Calculated properties

| compound | space group | case | method | remark | result |
|---|---|---|---|---|---|
| rhombohedral Al2PAs | R3m, #160 | - | MACE-MPA-0 (machine-learned potential) | - | B0 91 GPa |
| gallium selenide GaSe | - | freestanding sheet | r2SCAN+D3(BJ) | - | valence band maximum below the vacuum level 6.09 eV |
| hexagonal iridium sulfide IrS2 | P63/mmc, #194 | - | rev-vdW-DF2 | doubtful: it includes the strain energy of another functional's geometry | ΔE (vs. Pnma phase) 540.6 meV/atom |
| orthorhombic CaTiO3 | - | uniaxially strained by +1% along [001] | rigid-ion Morse (force field) | - | E(ε) − E(0) 0.877 meV/atom; uniaxial stress σ (positive in tension) 2.523 GPa |